Q: What does rev-vdW-DF2 give for the reaction Al(CH3)3* → Al(CH3)2* + CH3* on Al/Ni-terminated NiAl(110) precovered with 3.0 (EtCp) per nm² (1.64 nm² cell) (remark: this method puts whole depositions too far uphill; it may split as it lands)?
A: The reaction energy E_rxn, non-interacting separate adsorbates is 0.65 eV.